## Al₄P₂AsSb (R3m)
r2SCAN+rVV10 results
V/N: 23.0 A^3/atom

## eta2-AlCu (C2/m), Ga substituting for Al (next to 3 Al and 8 Cu), 6.67% Ga
LDA results
density of states within about 0.4 eV of the Fermi energy: 0.204 states/eV per atom

## cubic Laves phase V₂Hf, Mn replacing Hf, 1 in 8
LDA results
remark: doubtful: it includes the strain energy of another functional's geometry
substitution energy: 0.48 eV

## AgCu2Sn (Amm2)
PBE+D2 results
density of states within about 0.4 eV of the Fermi energy: 0.264 states/eV per atom

## MgLi₇ (Im3̄m)
PBEsol results
heat of formation: -0.02 eV/atom

## RbAuO2 (Cmcm), (100) surface, 9.4 Å film
SevenNet-l3i5+D3(BJ) (machine-learned potential) results
specific surface energy: 0.31 J/m2

## wurtzite tin carbide, (112̄0)-oriented surface, 3.5 Å film, hydrogen-capped
PBEsol results
computed minimum direct energy gap: 4.125 eV

## zinc-blende gallium antimonide, neutral Sb vacancy defect, 32-atom cell
PBE results
mean outward displacement of first-shell atoms from the defect site: -0.154 Å
maximum host-atom displacement: 0.662 Å

## brookite titanium dioxide, (010)-oriented surface, 4.6 Å film
PBEsol results
computed minimum direct energy gap: 3.448 eV
measured: bulk TiO2 (brookite, Pbca): band gap = 3.2 eV (direct)

## SnIn (C2/m), (010)-oriented surface, 10.1 Å film
PBE results
remark: doubtful: it includes the strain energy of another functional's geometry
specific surface energy: 0.35 J/m2

## ordered Ge₀.₂₅Si₀.₇₅ (Fmm2)
PBEsol results
V/N: 21.9 A^3/atom

## B₂CS (R3m), (112̄0)-oriented surface, 8.7 Å film
HSE06@PBE results
electron affinity χ: 3.71 eV

## zinc metavanadate (ZnV₂O₆) (C2), neutral vanadium antisite on the Zn site, 36-atom cell
PBEsol results
cell spin magnetic moment: 3.003 μ_B

## VTaC2 (R-3m), (11-20) surface, 7.7 Å film
r2SCAN results
remark: doubtful: it includes the strain energy of another functional's geometry
specific surface energy: 3.41 J/m2

## GaPtFeMn (F4̄3m)
MACE-MPA-0 (machine-learned potential) results
V/N: 13.8 A^3/atom

## In₃PAs₂ (Imm2), (010)-oriented surface, 12.8 Å film
optB88-vdW results
remark: doubtful: it includes the strain energy of another functional's geometry
specific surface energy: 0.60 J/m2

## ZnS (R3m), As substituting for S, under -1% of biaxial strain in the (111) plane, 1 in 16
PBEsol results
substitution energy: 2.69 eV

## L12 Ag3Au (Pm-3m), (111) surface, 9.4 Å film
PBEsol results
average nearest-neighbour interatomic distance: 2.850 Å
film thickness (nucleus to nucleus): 6.995 Å
shortest interatomic distance: 2.842 Å

## bismuth sulfide (Bi₂S₃) (R3̄m), 2D sheet, 2 layers
PBE+D3 results
energy of cleavage: 0.37 J/m2

## Hg₆Cd₂SSeTe₆ (Pm)
Stillinger-Weber (force field) results
V/N: 31.8 A^3/atom

## ordered Sc₀.₅Ga₀.₅N (R3̄m)
PBE results
remark: doubtful: it includes the strain energy of another functional's geometry
heat of formation: -0.91 eV/atom

## AlNb₂C MAX phase, (112̄0)-oriented surface, 7.8 Å film
PBE results
average nearest-neighbour interatomic distance: 2.294 Å
film thickness (nucleus to nucleus): 6.219 Å
shortest interatomic distance: 2.075 Å

## ordered W₀.₅Mo₀.₅Si₂ (C2/m), (100)-oriented surface, 15.6 Å film
PBE results
remark: doubtful: it includes the strain energy of another functional's geometry
specific surface energy: 2.54 J/m2

## ordered Si₁.₅Ge₁.₅N₄ (C2)
PBEsol results
computed E_gap: 2.91 eV

## ordered Sr₀.₅Ca₀.₅O (R3̄m), P replacing O, 1 in 14
r2SCAN results
cell spin magnetic moment: 0.999 μ_B
largest on-site spin moment: 0.338 μ_B

## TlAgSe (Pnma), (010)-oriented surface, 11.5 Å film
LDA results
electron affinity χ: 4.14 eV

## GaIn₂N₃ (P3m1), Sn replacing Ga (site 1 of 2), 1 in 6
PBEsol results
lattice constant a: 3.434 Å
lattice parameter c: 16.81 Å
⟨dNN⟩ (dopant site, 4-fold coordination): 2.141 Å
relative variation of the volume per atom: 2.075 %

## InAl2P3 (P3m1), (11-20) surface, 4.0 Å film
HSE06@PBE results
computed E_gap: 2.86 eV

## Ge2ZrTiO8 (P2)
PBE results
largest normal-mode wavenumber at the simulation cell's Brillouin-zone center: 795.7 cm⁻¹

## ordered Ta₀.₂₅Nb₀.₇₅N (P6̄m2), neutral Ta antisite on the Nb site (site 2 of 2), 32-atom cell, from the pure elements
PET-OMAD-S (machine-learned potential) results
defect formation energy: 0.07 eV

## ordered In₀.₅Al₀.₅N (I4̄2d), (110)-oriented surface, 8.3 Å film
PBEsol results
average nearest-neighbour interatomic distance: 1.917 Å
film thickness (nucleus to nucleus): 7.007 Å
shortest interatomic distance: 1.799 Å

## AlTa (R3̄m), (101̄0)-oriented surface, 6.8 Å film
PBEsol results
density of states within about 0.2 eV of the Fermi energy: 0.842 states/eV per atom